Calculated properties

Within CCSD(T)//ωB97X-D3(BJ), the gas-phase DEA channel Zr(NH2)2 + e⁻ → Zr(NH2) + NH2⁻ (remark: not checked against measurements; a ground state's spin is unsure) is found to have a thermochemical threshold energy at 0 K of 3.47 eV.

Ir growth on the Ir(111) surface by thermal ALD with Ir(acac)3/O2/NH3 cycles (doses: 10 Pa for 2 s then 100 Pa for 10 s then 100 Pa for 10 s, with 5 s purges, acac: acetylacetonate) was studied in a mean-field microkinetic model on optB88-vdW//rev-vdW-DF2 (worse than guessing on published processes) (remark: this model missed its lab check; the model has no sink for the precursor's carbon, so any that stays limits growth), where its lowest temperature of the ALD window (scanned from 50 to 400 °C) equals 225 °C.

Within DFT-PBEsol, the step along [1-11] on the (110) surface of WSi2 (C11b structure, unreconstructed, one layer high, from the vicinal (2 1 -1) surface with terraces 5.9 Å wide, lowest-energy edge termination in PBEsol at midway chemical potentials, whose least coordinated atom is Si with 5 neighbours, stoichiometric, for the Si atom with 5 neighbours within 3.13 Å) is found to have an outward displacement from the bulk site (normal to the vicinal surface) of -0.06 Å and a mean change in its bond lengths from the bulk of -2.2 %.

Within HSE06 on r2SCAN geometries, an O atom (bonded to 1 In and 3 Ga at 1.86 to 2.62 Å) in a-InGaZnO4 (cooling rate 270 K/ps) (defect-free quenched configuration #4) (remark: such values missed their lab check; a learned potential made the glass; the sign means little, as η is near 1) is found to have a quadrupole coupling C_Q of ¹⁷O of -3.58 MHz.

Ir_3/α-cristobalite SiO2(101), Cl coverage 4.9 per nm² (lowest-energy geometry found, no chemical reaction with the support) was studied in r2SCAN+rVV10 (remark: this method missed its lab check; an atom lies within the surface; rests on an intact structure that is metastable against reacting with the surface), where its energy to detach one atom as an isolated adatom equals 2.83 eV.

Within DFT (LDA), Mg-Hf codoped zincblende GaN with 25% and 25% of the cations replaced, respectively (unstressed, disorder represented by a single Ga24Mg12Hf12N48 quasirandom cell) (remark: the same calculation in HSE06 missed its lab check) is found to have a calculated band gap (counting any defect levels) of 1.61 eV.

the gas-phase reaction Ir(acac)(chd) + H2 → IrH(chd) + Hacac (acac: acetylacetonato, chd: 1,3-cyclohexadiene) was studied in CCSD(T)//PBE0-D3(BJ) (remark: not checked against measurements), where its reaction enthalpy at 298 K equals 163.1 kJ/mol.

Within RPBE//rev-vdW-DF2, SiCl3F(ads) → SiCl3(ads) + F(ads) on hexagonal MoSi2(10-11) (Si termination) is found to have an energy of the transition state relative to the gas-phase reactant of 1.42 eV.